Computed values

Crystal & Space group & System & Functional & Volume [Å³ per atom] \\
\hline
HfTi2Cu4Si4 & Imm2 & +0.5% biaxial strain in the (010) plane & DFT-PBEsol & 13.8 \\
Cd₂Cu₄S₂Se₆SiSn & Cm, no. 8 & - & DFT-HSE06 & 22.9 \\